DFT results

When cubic CuSn2 in Fm-3m is calculated with BEEF-vdW (remark: doubtful: it includes the strain energy of another functional's geometry), the enthalpy of formation is 0.1 eV atom⁻¹.

We ran PBEsol on hexagonal Ag6SnSb in P-6m2 and found that its enthalpy of formation is 0.0 eV atom⁻¹.

We ran PBEsol on orthorhombic La3Pd4Ga4 in Immm and found that its enthalpy of formation is -0.8 eV atom⁻¹.

We ran MACE-MPA-0 (machine-learned potential) on tetragonal Ta5Rh4Pt in P4/mmm and found that its enthalpy of formation is -0.5 eV atom⁻¹.

When Ca2RuH6 in Fm-3m is calculated with r2SCAN+D3(BJ)-ATM, the enthalpy of formation is -0.7 eV atom⁻¹.

We ran r2SCAN+SOC on rhombohedral BaCu4P2 in R-3m and found that its enthalpy of formation is -0.4 eV atom⁻¹.

We ran r2SCAN+D4 on orthorhombic ordered Ba0.5Sr0.5O in Cmmm and found that its enthalpy of formation is -2.8 eV atom⁻¹.

When Heusler MgNi2Sb is calculated with MACE-MPA-0 (machine-learned potential), the enthalpy of formation is -0.2 eV atom⁻¹.

When rhombohedral La8P3NS3 in R-3m is calculated with PET-OMat-S (machine-learned potential), the enthalpy of formation is -1.7 eV atom⁻¹.

When Pt5Ag in Cmmm is calculated with BEEF-vdW (remark: doubtful: it includes the strain energy of another functional's geometry), the enthalpy of formation is 0.0 eV atom⁻¹.

We ran r2SCAN on hexagonal Sc6PtTe2 in P-62m and found that its enthalpy of formation is -1.0 eV atom⁻¹.

When monoclinic ordered HgSe0.75S0.25 in Cm is calculated with LDA (remark: doubtful: it includes the strain energy of another functional's geometry), the enthalpy of formation is -0.2 eV atom⁻¹.